With r2SCAN + SOC, we obtain for Fe3Rh2Pd3 [#47] a magnetic anisotropy constant of 0.37 MJ/m³, a magnetic anisotropy energy of 0.086 meV per magnetic atom, a magnetic anisotropy field of 0.68 T, a magnetic hardness parameter of 0.50 and a bound on the energy product of 365 kJ/m³.